{"compound": "O-site N near the a-Al2O3/a-InGaZn4O7 interface", "system": "interface 1, depth 6.4 Å into a-InGaZn4O7, CN(Ga) = 1, CN(In) = 1, CN(Zn) = 2", "method": "HISS", "remark": "one site in one model; shallow levels aren't counted; a nearby site is lower; a lower state of another sort isn't counted; includes a wider rearrangement of the stack; a more oxidized form may be more stable", "thermodynamically stable charge state with E_F at the valence band maximum of amorphous InGaZn4O7 [e]": 5, "stable charge q with the Fermi energy at the amorphous InGaZn4O7 conduction-band edge [e]": -1}